Computed values

According to DFT-LDA, HfRuIrAl [F4̄3m, no. 216] (remark: without LO-TO splitting) has an ω_max(Γ) of 288 1/cm.
At the DFT (PBEsol) level, Nb₂Ru [I4/mmm, no. 139] (remark: doubtful) shows a ρλ product along [001] of 8.979 10⁻¹⁶ Ω m².
At the vdW-DF3-opt2 level, Ca3Ga2As4 [C2/c] shows a ΔEf of -0.88 eV atom⁻¹.
At the DSH level, CdH₄O₂Br₂ [C2/m, no. 12] shows a computed lowest direct bandgap of 6.426 eV.
At the hybrid DFT (HSE06) level, Sr₂ZnCd₃Ge₂Si₂ [C2, no. 5] shows a computed VBM–CBM gap of 0.00 eV.
At the WC level, AuSn₂ [C2/c, no. 15] shows a density of states N(E) averaged over approximately EF ± 0.2 eV of 0.415 states/eV per atom.
At the DFT (r2SCAN) level, BaAl₃Si [I4mm, no. 107] shows a mass per unit volume of 3.636 g/cm³, a mean nearest-neighbor separation of 2.807 angstrom, an a-axis lattice constant of 4.587 angstrom, a c-axis lattice parameter of 10.69 angstrom and a mean separation ⟨d⟩ between aluminum and its 4 closest neighbors of 2.668 angstrom.
According to SG4, Zr₂InZn [P4/mmm, no. 123] has a frequency of the lowest Γ-point optical mode (negative values denote imaginary frequencies) of 100.5 1/cm.
At the DFT (r2SCAN) level, CsBaSbBr₆ [P312, no. 149] shows an average volume per atom of 46.5 A^3/atom.
At the PET-OMAD-S (machine-learned potential) level, RuSn [P2₁3, no. 198] shows an average volume per atom of 16.8 A^3/atom.
At the PET-OMat-S (machine-learned potential) level, Mn₃ZnN antiperovskite (remark: without LO-TO splitting) shows an ω_max(Γ) of 604 1/cm.
According to DFT (PBEsol), Mg₄RhCu₃ [P4/mmm, no. 123] has a frequency of the lowest Γ-point optical mode (negative values denote imaginary frequencies) of 55.42 1/cm, a phonon-limited basal-plane resistivity at 300 K of 8.094 μΩ cm, a c-axis electron-phonon resistivity at 300 K of 9.663 μΩ cm, an electron-phonon coupling strength λ of 0.305 and a 300 K electron mean free path of 11.80 nm.
At the DFT (r2SCAN) level, Ag₂CrO₂ [P3̄m1, no. 164] shows an a-axis lattice constant of 2.941 angstrom, a c-axis lattice parameter of 8.690 angstrom, a mass per unit volume of 7.643 g/cm³ and a mean nearest-neighbor separation of 2.069 angstrom.
According to r2SCAN+D3(BJ), BaLaCuSe₃ [Cmcm, no. 63] has an electron effective mass of 0.63 m_e.
At the DFT (r2SCAN) level, CaLaIn₄ [Imm2, no. 44] (remark: without LO-TO splitting) shows an ω_max(Γ) of 159 1/cm.
At the PET-OMat-S (machine-learned potential) level, Ru₄RhAl₅ [P4/mmm, no. 123] shows an elastic constant C44 of 117.8 GPa, a Hill-averaged Poisson ratio of 0.280, a longitudinal wave velocity of the polycrystalline aggregate of 6.442 km/s, a transverse acoustic velocity vT in polycrystalline form of 3.562 km/s and an elastic Debye temperature θD of 495.6 K.